amorphous InGaZnO4 of low density (5.53 g/cm³), In atom (bonded to 4 O and 1 H; to 4 O without the defect; 1.98 Å from the defect) at interstitial H (charge -1; as H on metal; nearest metals Zn at 1.6 Å, In at 2.0 Å, Zn at 3.2 Å, Zn at 3.3 Å and In at 3.7 Å) | HSE06 on r2SCAN geometries (remark: such values missed their lab check, which had only other elements; a learned potential made the glass; usually not the lowest form at this charge) | quadrupole coupling C_Q of ¹¹⁵In 215 MHz
amorphous In-Ga-Zn-O (In:Ga:Zn = 4:2:3), In atom (bonded to 5 O; 3.92 Å from the defect) at an O vacancy holding one H (charge -1; as H on metal; the missing O was bonded to 1 In, 1 Ga and 1 Zn; nearest metals Ga at 1.4 Å, In at 1.8 Å, Zn at 2.2 Å, In at 3.2 Å and Zn at 3.3 Å) | HSE06 on r2SCAN geometries (remark: such values missed their lab check, which had only other elements; a learned potential made the glass; it may ionize in a larger cell; metals trap two of the electrons, and in HSE06 such forms are almost never as stable as charge +1) | quadrupole coupling C_Q of ¹¹⁵In -200 MHz
amorphous In-Ga-Zn-O (In:Ga:Zn = 10:1:1), In atom (bonded to 4 O; 3.94 Å from the defect) at an O vacancy (charge +2; the missing O was bonded to 3 In and 1 Zn; nearest metals Zn at 2.1 Å, In at 2.2 Å, In at 2.3 Å, In at 2.3 Å and Ga at 3.4 Å) | HSE06 on r2SCAN geometries (remark: such values missed their lab check, which had only other elements; a learned potential made the glass) | quadrupole coupling C_Q of ¹¹⁵In -324 MHz
amorphous In-Ga oxide (In:Ga = 3:1), In atom (bonded to 6 O at 2.08 to 2.33 Å), defect-free, quenched sample 2 | r²SCAN (remark: such values missed their lab check, which had only other elements; a learned potential made the glass) | quadrupole coupling C_Q of ¹¹⁵In 304 MHz | field-gradient asymmetry η 0.51
amorphous In-Ga-Zn-O (In:Ga:Zn = 2:1:1), In atom (bonded to 6 O; 3.38 Å from the defect) at an O vacancy holding one H (charge +1; as H on metal; the missing O was bonded to 1 In, 1 Ga and 2 Zn; nearest metals In at 1.9 Å, Zn at 2.0 Å, Zn at 2.1 Å, Ga at 2.2 Å and Ga at 3.6 Å) | HSE06 on r2SCAN geometries (remark: such values missed their lab check, which had only other elements; a learned potential made the glass; the sign means little, as η is near 1) | quadrupole coupling C_Q of ¹¹⁵In 133 MHz
amorphous In-Ga-Zn-O (In:Ga:Zn = 3:1:1), In atom (bonded to 5 O; to 6 O without the defect; 3.54 Å from the defect) at an O vacancy (charge +2; the missing O was bonded to 2 In, 1 Ga and 1 Zn; nearest metals Zn at 2.1 Å, In at 2.5 Å, In at 2.5 Å, Ga at 2.7 Å and In at 3.5 Å) | r²SCAN (remark: such values missed their lab check, which had only other elements; a learned potential made the glass; includes a lasting rearrangement of the glass) | quadrupole coupling C_Q of ¹¹⁵In -169 MHz | field-gradient asymmetry η 0.36
amorphous In-Ga-Zn-O (In:Ga:Zn = 2:1:2), In atom (bonded to 5 O; to 4 O without the defect; 2.84 Å from the defect) at interstitial H (charge -1; as a hydroxyl; nearest metals Zn at 2.6 Å, In at 2.7 Å, In at 2.7 Å, In at 2.8 Å and Zn at 3.0 Å) | r²SCAN (remark: such values missed their lab check, which had only other elements; a learned potential made the glass; metals trap two of the electrons, and in HSE06 such forms are almost never as stable as charge +1; includes a lasting rearrangement of the glass) | quadrupole coupling C_Q of ¹¹⁵In 133 MHz | field-gradient asymmetry η 0.87
amorphous In-Ga-Zn oxide (In:Ga:Zn = 5:1:3), In atom (bonded to 5 O; 3.39 Å from the defect) at interstitial H (charge +1; as a hydroxyl; nearest metals Zn at 2.4 Å, In at 2.6 Å, Ga at 2.6 Å, In at 2.8 Å and In at 3.1 Å) | HSE06 on r2SCAN geometries (remark: such values missed their lab check, which had only other elements; a learned potential made the glass; the sign means little, as η is near 1) | quadrupole coupling C_Q of ¹¹⁵In -176 MHz
amorphous In-Ga-Zn oxide (In:Ga:Zn = 1:1:2), In atom (with a share of the trapped electrons; neighbours O at 2.16, 2.23, 2.34 and 2.62 Å; nearest metal Zn at 2.73 Å; 3.13 Å from the defect) at interstitial H (charge -1; as a hydroxyl; nearest metals Zn at 2.4 Å, Ga at 2.6 Å, Ga at 2.7 Å, Zn at 3.0 Å and Ga at 3.0 Å) | LAK on r2SCAN geometries (remark: such values missed their lab check, which had only other elements; a learned potential made the glass; metals trap two of the electrons, and in HSE06 such forms are almost never as stable as charge +1) | quadrupole coupling C_Q of ¹¹⁵In -414 MHz | field-gradient asymmetry η 0.28
amorphous In-Ga-Zn-O (In:Ga:Zn = 1:2:1), In atom (bonded to 5 O; 2.56 Å from the defect) at interstitial H (charge -1; as H on metal; nearest metals Zn at 1.7 Å, In at 2.0 Å, In at 2.6 Å, Zn at 3.0 Å and Ga at 3.1 Å) | LAK on r2SCAN geometries (remark: such values missed their lab check, which had only other elements; a learned potential made the glass; usually not the lowest form at this charge) | quadrupole coupling C_Q of ¹¹⁵In -300 MHz
amorphous In-Ga-Zn oxide (In:Ga:Zn = 4:1:1), In atom (bonded to 6 O; 3.32 Å from the defect) at an O vacancy holding one H (charge -1; as H on metal; the missing O was bonded to 3 In and 1 Ga; nearest metals In at 1.6 Å, In at 1.7 Å, In at 2.5 Å, In at 3.3 Å and In at 3.4 Å) | HSE06 on r2SCAN geometries (remark: such values missed their lab check, which had only other elements; a learned potential made the glass; it may ionize in a larger cell; metals trap two of the electrons, and in HSE06 such forms are almost never as stable as charge +1) | quadrupole coupling C_Q of ¹¹⁵In 288 MHz
amorphous In2O3, In atom (bonded to 4 O; 3.92 Å from the defect) at interstitial H (charge +1; as a hydroxyl; nearest metals In at 2.7 Å, In at 2.7 Å, In at 2.7 Å, In at 2.8 Å and In at 2.9 Å) | LAK on r2SCAN geometries (remark: such values missed their lab check, which had only other elements; a learned potential made the glass) | quadrupole coupling C_Q of ¹¹⁵In 96 MHz
amorphous In-Ga-Zn-O (In:Ga:Zn = 2:3:1), In atom (bonded to 5 O at 2.01 to 2.32 Å), defect-free, quenched sample 1 | LAK on r2SCAN geometries (remark: such values missed their lab check, which had only other elements; a learned potential made the glass) | quadrupole coupling C_Q of ¹¹⁵In -226 MHz
amorphous In-Ga-O with In:Ga = 1:1, In atom (bonded to 5 O and 1 H; to 6 O without the defect; 2.03 Å from the defect) at interstitial H (charge -1; as H on metal; nearest metals Ga at 1.7 Å, In at 2.0 Å, In at 2.7 Å, Ga at 3.0 Å and In at 3.6 Å) | r²SCAN (remark: such values missed their lab check, which had only other elements; a learned potential made the glass; usually not the lowest form at this charge) | quadrupole coupling C_Q of ¹¹⁵In -263 MHz | field-gradient asymmetry η 0.64
amorphous In-Ga-Zn oxide (In:Ga:Zn = 5:1:6), In atom (bonded to 6 O at 2.06 to 2.28 Å), defect-free, quenched sample 1 | r²SCAN (remark: such values missed their lab check, which had only other elements; a learned potential made the glass) | quadrupole coupling C_Q of ¹¹⁵In 176 MHz | field-gradient asymmetry η 0.88
amorphous In-Zn-O with In:Zn = 1:1, In atom (bonded to 6 O; 2.81 Å from the defect) at interstitial H (charge -1; as a hydroxyl; nearest metals In at 2.3 Å, In at 2.7 Å, Zn at 2.8 Å, In at 2.8 Å and Zn at 3.0 Å) | HSE06 on r2SCAN geometries (remark: such values missed their lab check, which had only other elements; a learned potential made the glass; it may ionize in a larger cell; metals trap two of the electrons, and in HSE06 such forms are almost never as stable as charge +1; includes a lasting rearrangement of the glass) | quadrupole coupling C_Q of ¹¹⁵In 204 MHz
amorphous In-Ga-Zn-O (In:Ga:Zn = 3:1:2), In atom (bonded to 6 O; 2.53 Å from the defect) at an O vacancy holding two H (charge +2; as one H on metal and a hydroxyl; the missing O was bonded to 2 In and 1 Ga; nearest metals Ga at 1.8 Å, In at 2.2 Å, In at 2.4 Å, Ga at 3.4 Å and Zn at 3.5 Å) | LAK on r2SCAN geometries (remark: such values missed their lab check, which had only other elements; a learned potential made the glass) | quadrupole coupling C_Q of ¹¹⁵In 191 MHz
amorphous In-Zn-O with In:Zn = 1:3, In atom (bonded to 5 O at 2.08 to 2.27 Å), defect-free, quenched sample 4 | HSE06 on r2SCAN geometries (remark: such values missed their lab check, which had only other elements; a learned potential made the glass) | quadrupole coupling C_Q of ¹¹⁵In -81 MHz
amorphous In-Ga-Zn-O (In:Ga:Zn = 2:1:3), In atom (bonded to 6 O at 2.12 to 2.28 Å), defect-free, quenched sample 1 | HSE06 on r2SCAN geometries (remark: such values missed their lab check, which had only other elements; a learned potential made the glass) | quadrupole coupling C_Q of ¹¹⁵In -203 MHz
amorphous In-Ga-O with In:Ga = 2:1, In atom (bonded to 5 O at 2.02 to 2.26 Å), defect-free, quenched sample 1 | LAK on r2SCAN geometries (remark: such values missed their lab check, which had only other elements; a learned potential made the glass) | quadrupole coupling C_Q of ¹¹⁵In 121 MHz